{"compound": "Al₅Ga₂As₂Sb₅", "space_group": "R3m", "method": "Hartree-Fock", "c33 [GPa]": 141.8, "c44 [GPa]": 40.75, "Poisson's ratio (Voigt–Reuss–Hill average)": 0.214, "empirical-model Hv [GPa]": 6.893, "v_L (polycrystal) [km s⁻¹]": 5.392, "polycrystalline shear wave velocity [km s⁻¹]": 3.252}
{"compound": "Hf3TiIr4", "space_group": "Imm2", "system": "-1.5% biaxial strain in the (100) plane", "method": "HSE06", "remark": "without LO-TO splitting", "maximum zone-center phonon frequency (no LO-TO splitting) [1/cm]": 254}